[transition-state theory on optB88-vdW//r²SCAN+rVV10] a-HfO2 with an OH site density of 6.7 sites/nm², reaction [C4H9S]* + Hf(MeCp)2Me(OMe) → Me* + [C4H9S]Hf(MeCp)2(OMe) (Hf(MeCp)2Me(OMe) = methoxo(methyl)bis(methylcyclopentadienyl)hafnium) at a full inhibitor layer of butanethiol (bound by BuSH + OH* → C4H9S* + H2O; 3.3 per nm²), less one molecule per cell,, A = 1.19 nm², P = 10 Pa (remark: not checked against measurements; one patch of a glass that a learned potential made; with estimated vibrations): log10(r_net / s⁻¹) per site at 150 °C, competing reactions neglected = -14.7, log10(r_net / s⁻¹) per site at 250 °C, competing reactions neglected = -11.2, log10(r_net / s⁻¹) per site at 350 °C, competing reactions neglected = -8.8
[transition-state theory on rev-vdW-DF2//r²SCAN+rVV10] a-Al2O3 with an OH site density of 7.2 sites/nm², reaction O-H* + HfCp2Cl2 → O-Hf(C5H5)Cl2* + CpH (HfCp2Cl2 = dichlorobis(cyclopentadienyl)hafnium), A = 1.11 nm², P = 10 Pa (remark: this method missed its lab check on sticking probabilities; one patch of a glass that a learned potential made; the slab has a lower form; with estimated vibrations): log10(r_net / s⁻¹) per site at 150 °C, competing reactions neglected = 1.4, log10(r_net / s⁻¹) per site at 250 °C, competing reactions neglected = 0.7, log10(r_net / s⁻¹) per site at 350 °C, competing reactions neglected = 0.2, log10(r_net / s⁻¹) per site at 450 °C, competing reactions neglected = -0.1
[transition-state theory on HSE06-D3(BJ)//r²SCAN+rVV10] amorphous Si3N4 film surface with NH2 and NH site densities of 4.3 and 4.3 nm⁻², respectively, reaction Mo(MeCp)(CO)2(NO) → Mo(MeCp)(CO)(NO)* + CO (Mo(MeCp)(CO)2(NO) = dicarbonyl(methylcyclopentadienyl)(nitrosyl)molybdenum) at a full inhibitor layer of acetic acid (bound by AcOH + NH2* → C2H3O2* + NH3; 4.3 per nm²), less one molecule per cell,, A = 1.16 nm², P = 10 Pa (remark: not checked against measurements; its edge-sharing tetrahedra may be unusually reactive; one patch of a glass that a learned potential made; the slab has a lower form; with estimated vibrations): log10(r_net / s⁻¹) per site at 150 °C, competing reactions neglected = -15.6, log10(r_net / s⁻¹) per site at 250 °C, competing reactions neglected = -13.0, log10(r_net / s⁻¹) per site at 350 °C, competing reactions neglected = -11.2
[transition-state theory on HSE06-D3(BJ)//r²SCAN+rVV10] amorphous SiO2 with 4.1 OH per nm², reaction O-[C4H12NSi]* + Ru(EtCp)2 → O-Ru(EtCp)* + [C4H12NSi]EtCp (Ru(EtCp)2 = bis(ethylcyclopentadienyl)ruthenium) at a full inhibitor layer of bis(dimethylamino)dimethylsilane (bound by SiMe2(NMe2)2 + H* → SiC4H12N* + C2H7N; 2.1 per nm²), less one molecule per cell,, 1.45 nm² cell, gas at 10 Pa (remark: not checked against measurements; a higher saddle may lie on the way; an unconfirmed saddle; one patch of a glass that a learned potential made; the reference layer relaxed to a lower form; the slab has a lower form; with estimated vibrations): log10(r_net / s⁻¹) per site at 150 °C, competing reactions neglected = -43.0, log10(r_net / s⁻¹) per site at 250 °C, competing reactions neglected = -35.5, log10(r_net / s⁻¹) per site at 350 °C, competing reactions neglected = -30.3